First-principles data

Crystal  System  Functional  Bader charge of the Mn atom (defect charge +2) [e]
ZnTe (zinc telluride)  manganese in an interstitial position (Mnᵢ)  r2SCAN+rVV10  1.02